Simulation summary

crystal	symmetry	theory	remark	highest zone-center phonon frequency [cm⁻¹]
Cd2Mg2SeTe3	#156	r²SCAN	without LO-TO splitting	274